Calculations on Co4 La1 Mn3 O12 in Im-3 with PBE yield a ρ of 6.33 g/cm3, a formation energy ΔE_cp relative to the most competing phases of 92 meV per atom and a crystal binding energy relative to isolated atoms of 5.22 eV per atom.

Calculations on ZrBr in R3m with PBE yield a ρ of 5.11 g/cm3, a crystal binding energy relative to isolated atoms of 4.60 eV per atom and an electronic density of states at the Fermi level N(E_F) of 0.47 per eV per atom.

With r2SCAN+rVV10, we obtain for Cd1 Hf1 N2 in P3m1 a ρ of 9.79 g/cm3 and a crystal binding energy relative to isolated atoms of 5.43 eV per atom.

Calculations on Ca1 Cs2 O6 Te2 in R-3m with r2SCAN yield a ρ of 4.75 g/cm3, a formation energy ΔE_cp relative to the most competing phases of 7 meV per atom and a crystal binding energy relative to isolated atoms of 4.12 eV per atom.

With r2SCAN, we obtain for Fe1 Ga1 S3 in P63mc a ρ of 3.40 g/cm3 and a crystal binding energy relative to isolated atoms of 3.89 eV per atom.

As measured, Mn2 Mo3 O8 (P63mc) has a density of 5.75 g/cm³ (pycnometry). With r2SCAN+U, we obtain for Mn2 Mo3 O8 in R3m a ρ of 5.63 g/cm3.

Calculations on Al2 Mg1 Te4 in I-4 with r2SCAN+rVV10 yield a ρ of 4.34 g/cm3, a formation energy ΔE_cp relative to the most competing phases of -19 meV per atom and a crystal binding energy relative to isolated atoms of 3.45 eV per atom.

Calculations on Hf3Co2Si3 in Cmcm with r2SCAN yield a ρ of 10.20 g/cm3, a formation energy ΔE_cp relative to the most competing phases of 10 meV per atom, a crystal binding energy relative to isolated atoms of 6.13 eV per atom and an electronic density of states at the Fermi level N(E_F) of 0.50 per eV per atom.

Calculations on Cl5 H4 K1 in I41/a with r2SCAN yield a ρ of 1.49 g/cm3, a formation energy ΔE_cp relative to the most competing phases of 6 meV per atom and a crystal binding energy relative to isolated atoms of 2.59 eV per atom.

Calculations on B4 Co4 Lu1 in P42/nmc with r2SCAN yield a ρ of 8.91 g/cm3, a formation energy ΔE_cp relative to the most competing phases of -10 meV per atom and an electronic density of states at the Fermi level N(E_F) of 0.33 per eV per atom.

Calculations on Sr4FeO5 in Immm with r2SCAN+rVV10 yield a ρ of 5.14 g/cm3, a formation energy ΔE_cp relative to the most competing phases of 32 meV per atom and a crystal binding energy relative to isolated atoms of 5.43 eV per atom.

Experiment gives H2 Mg1 O4 Si1 (phase H, Pnnm) a density of 3.47 g/cm³. With r2SCAN+rVV10, we obtain for H2 Mg1 O4 Si1 in P21/c a ρ of 3.50 g/cm3, a formation energy ΔE_cp relative to the most competing phases of 126 meV per atom and a crystal binding energy relative to isolated atoms of 5.08 eV per atom.

Calculations on Br1 I2 Li6 N1 in Fm-3m with r2SCAN yield a ρ of 3.27 g/cm3, a formation energy ΔE_cp relative to the most competing phases of 18 meV per atom and a crystal binding energy relative to isolated atoms of 2.89 eV per atom.

With PBE, we obtain for Ca3 Li3 P2 Sb1 in P-62m a ρ of 2.86 g/cm3, a formation energy ΔE_cp relative to the most competing phases of 10 meV per atom and a crystal binding energy relative to isolated atoms of 3.26 eV per atom.

Calculations on Au1 In1 Yb1 in P-62m with r2SCAN yield a ρ of 11.66 g/cm3, a formation energy ΔE_cp relative to the most competing phases of -43 meV per atom, a crystal binding energy relative to isolated atoms of 3.42 eV per atom and an electronic density of states at the Fermi level N(E_F) of 0.95 per eV per atom.

With r2SCAN, we obtain for Al2 Zn1 Zr1 in P4/mmm a ρ of 5.23 g/cm3, a formation energy ΔE_cp relative to the most competing phases of -17 meV per atom, a crystal binding energy relative to isolated atoms of 4.10 eV per atom and an electronic density of states at the Fermi level N(E_F) of 0.23 per eV per atom.